{"compound": "triclinic InGaB2As3Sb", "space_group": "P1", "method": "OFR2", "remark": "doubtful: it includes the strain energy of another functional's geometry", "energy of mixing from In2B2As3Sb and Ga2B2As3Sb in the Cm structure [meV/atom]": 15.66}